Q: What does DFT (r2SCAN) give for an oxygen interstitial defect in VSi2 (space group P6222) (alternative low-energy configuration, O coordinated to 2 Si and 2 V, 1.66 Å from the closest Si site of the defect-free lattice)?
A: The shortest O-Si distance is 1.77 Å and the shortest O-V distance is 1.96 Å.

Task: estimate the DFT (r2SCAN) result for the germanium–oxygen pair, where germanium replaces silicon and oxygen is displaced from the center of a vacant nickel site, in NiSi (space group Pnma) (MnP prototype, 96-site cell, pair distance d = 2.86 Å vs 2.39 Å between their ideal sites, no host neighbors in common, O 3-fold coordinated by Si).
Answer: shortest O-Si distance 1.74 Å and displacement of O off the lattice site 1.15 Å